Simulation summary

When Al₃AgAsPTe₂ (I2₁2₁2₁, No. 24) is calculated with PBEsol, the mean electron effective mass is 0.38 m_e.